| compound | system | theory | remark | ¹⁷O quadrupole coupling constant (C_Q) [MHz] |
|---|---|---|---|---|
| amorphous In-Ga-Zn oxide (In:Ga:Zn = 1:2:1) | O atom (bonded to 2 In and 2 Ga at 1.94 to 2.35 Å), defect-free, quenched sample 6 | r2SCAN with semicore states | such values missed their lab check; a learned potential made the glass | 2.53 |